crystal  system  theory  remark  O K-edge absorption cross section at the 1st of 3 peaks [Mb]  X-ray absorption cross-section σ at the 2nd of 3 O K-edge peaks [Mb]  peak absorption cross section σ_peak at the oxygen K edge (3rd peak out of 3) [Mb]
amorphous InGaZnO₄  O atom (neighbours Ga at 1.86 Å (which has 4 O), Zn at 1.93 Å (4 O), In at 2.11 Å (5 O)), defect-free, melt-quenched sample 8, broadened by 1 eV, energy scale aligned to the experimental peak of ZnO  r2SCAN with half a core hole  not checked against measurements; a learned potential made the glass  0.77  0.95  0.66